Calculated properties

Calculations on one HF molecule in SiOₓ glass (x = 1.75, simulated as Si40O70) (at one cell's bottleneck, in a ring of 7 Si and 5 O atoms, centred 2 Å from the nearest atom of the undisturbed glass, closest contact H to O 1.42 Å) with PBE0-D3(BJ) on r²SCAN+rVV10 geometries (remark: not checked against measurements; the glass is a bond-switching model) yield an Ea for permeation (highest transition state on the easiest route through the glass vs. the free gas) of 0.47 eV and a migration barrier from the lowest-energy site to the highest saddle point on the most favorable path through the glass of 0.95 eV. With rev-vdW-DF2 on r²SCAN+rVV10 geometries, we obtain for one Ar atom in a-LaAlO3 (at one cell's bottleneck, in a ring of 4 Al, 2 La and 6 O atoms, centred 1.13 Å from the nearest atom of the undisturbed glass, closest contact Ar to O 2.59 Å) (remark: not checked against measurements; a learned potential made the glass; bonds of the glass change) an Ea for permeation (highest transition state on the easiest route through the glass vs. the free gas) of 3.43 eV. Calculations on one He atom in amorphous Na2Si2O5 (at one cell's bottleneck, in a ring of 2 Na, 4 Si and 6 O atoms, centred 1.56 Å from the nearest atom of the undisturbed glass, closest contact He to Na 2.22 Å) with rev-vdW-DF2 on r²SCAN+rVV10 geometries (remark: not checked against measurements; a learned potential made the glass; bonds of the glass change) yield an Ea for permeation (highest transition state on the easiest route through the glass vs. the free gas) of 0.67 eV and a migration barrier from the lowest-energy site to the highest saddle point on the most favorable path through the glass of 0.68 eV. With r²SCAN+rVV10, we obtain for one Ar atom in a-MgSiO3 (at one cell's bottleneck, in a ring of 5 Mg, 2 Si and 7 O atoms, centred 1.27 Å from the nearest atom of the undisturbed glass, closest contact Ar to O 2.48 Å) (remark: not checked against measurements; a learned potential made the glass; bonds of the glass change) an Ea for permeation (highest transition state on the easiest route through the glass vs. the free gas) of 2.74 eV, a migration barrier from the lowest-energy site to the highest saddle point on the most favorable path through the glass of 2.80 eV and a permeation-barrier zero-point correction ΔE_ZPE of 0.03 eV. Calculations on one Ne atom in a-GeSe2 (diffusion bottleneck in a single cell, its center 2.06 Å from the closest atom of the guest-free glass, closest contact d(Ne–Se) = 2.75 Å) with PBE0-D3(BJ) on r²SCAN+rVV10 geometries (remark: not checked against measurements; a learned potential made the glass; the top is approximate, as no saddle converged) yield an Ea for permeation (highest transition state on the easiest route through the glass vs. the free gas) of 0.55 eV and a migration barrier from the lowest-energy site to the highest saddle point on the most favorable path through the glass of 0.61 eV. Calculations on one H2 molecule in a-Ta3N5 (at one cell's bottleneck, in a ring of 4 Ta and 4 N atoms, centred 1.98 Å from the nearest atom of the undisturbed glass, closest contact H to N 1.89 Å) with r²SCAN on r²SCAN+rVV10 geometries (remark: not checked against measurements; a learned potential made the glass; for the intact gas, which may also react with the glass) yield an Ea for permeation (highest transition state on the easiest route through the glass vs. the free gas) of 2.11 eV and a migration barrier from the lowest-energy site to the highest saddle point on the most favorable path through the glass of 1.84 eV. Calculations on one HF molecule in a-As2Se3 (diffusion bottleneck in a single cell, its center 2.24 Å from the closest atom of the guest-free glass, closest contact d(H–Se) = 2.04 Å) with r²SCAN on r²SCAN+rVV10 geometries (remark: not checked against measurements; a learned potential made the glass; a lower path may be missing) yield an Ea for permeation (highest transition state on the easiest route through the glass vs. the free gas) of 0.42 eV and a migration barrier from the lowest-energy site to the highest saddle point on the most favorable path through the glass of 0.81 eV. With PBE0-D3(BJ) on r²SCAN+rVV10 geometries, we obtain for one N2 molecule in a-La2Si2O7 (diffusion bottleneck in a single cell, its center 1.74 Å from the closest atom of the guest-free glass, closest contact d(N–O) = 2.43 Å) (remark: not checked against measurements; a learned potential made the glass; bonds of the glass change; what the saddle joins is unconfirmed; a lower path may be missing; the top is approximate, as no saddle converged) an Ea for permeation (highest transition state on the easiest route through the glass vs. the free gas) of 2.54 eV and a migration barrier from the lowest-energy site to the highest saddle point on the most favorable path through the glass of 2.70 eV. Calculations on one H2 molecule in amorphous SnO2 (at one cell's bottleneck, in a ring of 4 Sn and 4 O atoms, centred 1.82 Å from the nearest atom of the undisturbed glass, closest contact H to O 1.87 Å) with r²SCAN on r²SCAN+rVV10 geometries (remark: not checked against measurements; a learned potential made the glass; bonds of the glass change; for the intact gas, which may also react with the glass) yield an Ea for permeation (highest transition state on the easiest route through the glass vs. the free gas) of 2.08 eV and a migration barrier from the lowest-energy site to the highest saddle point on the most favorable path through the glass of 1.70 eV. Calculations on one triplet O2 molecule in a-Zr2Al2O7 (diffusion bottleneck in a single cell, its center 1.18 Å from the closest atom of the guest-free glass, closest contact d(O–Al) = 1.89 Å) with r²SCAN+rVV10 (remark: not checked against measurements; a learned potential made the glass; bonds of the glass change; the search can miss sites where the gas takes an electron or reacts; for the intact gas, which may also react with the glass; the gas is partly an ion, which semilocal DFT favours; some of the gas's spin passes to the glass; a lower path may be missing) yield an Ea for permeation (highest transition state on the easiest route through the glass vs. the free gas) of 5.00 eV, a migration barrier from the lowest-energy site to the highest saddle point on the most favorable path through the glass of 3.45 eV and a permeation-barrier zero-point correction ΔE_ZPE of 0.07 eV. With r²SCAN on r²SCAN+rVV10 geometries, we obtain for one NO molecule in porous organosilica glass (SiCOH) with Me/Si = 2/3 (simulation cell: Si27C18O45H54) (remark: not checked against measurements; the glass is a bond-switching model; the search can miss sites where the gas takes an electron or reacts; in some cells the top is approximate, as no saddle converged, or a lower path may be missing) a median permeation barrier over 5 cells (highest point on the lowest-barrier path through the glass, relative to the free gas) of -0.04 eV and a median migration energy Em of 5 model cells (deepest site to the peak of the lowest-barrier path across the glass) of 0.06 eV. Calculations on one Kr atom in a-Nb2O5 (diffusion bottleneck in a single cell, its center 1.54 Å from the closest atom of the guest-free glass, closest contact d(Kr–O) = 2.62 Å) with PBE0-D3(BJ) on r²SCAN+rVV10 geometries (remark: not checked against measurements; a learned potential made the glass; bonds of the glass change; the gas only turns or shifts at the saddle) yield an Ea for permeation (highest transition state on the easiest route through the glass vs. the free gas) of 3.08 eV and a migration barrier from the lowest-energy site to the highest saddle point on the most favorable path through the glass of 3.15 eV.